Calculated properties

We ran GFN1-xTB (tight binding) on ordered Sn0.125Ge0.875 (#156) and found that its bulk modulus B is 67 GPa.

We ran PET-OMAD-S (machine-learned potential) on Al2KNaTe4 (#97) (+1.5% axial strain in the [001] direction) and found that its lowest zone-center optical phonon frequency (negative if imaginary) is 51.37 cm-1.

We ran HSEsol on cuprite cuprous oxide (-0.75% axial strain in the [001] direction) and found that its calculated bandgap is 1.89 eV. Experiment gives unstrained Cu2O (cuprite, Pn-3m) a band gap of 2.0 eV.

We ran GFN1-xTB (tight binding) on ordered Ge0.375Si0.625 (#8) (biaxial ε∥ = +3%, (100) plane) and found that its strain energy is 18.43 meV atom⁻¹ and its average in-plane stress (tensile positive) is 3.935 GPa.